DFT results

## the gas-phase reaction HfMeCl3 → HfCl3 + Me
PBE0-D3(BJ) results
interatomic distance from hafnium to the carbon atom of the leaving ligand in the reactant: 2.162 Å
total Wiberg-Mayer bond order to the dissociating ligand: 0.93
relaxed stretching force constant of the bond being broken: 221 N/m
net charge on the dissociating ligand in the undissociated reactant from Bader analysis: -0.49 e
D_e (frozen fragment geometries): 379 kJ mol⁻¹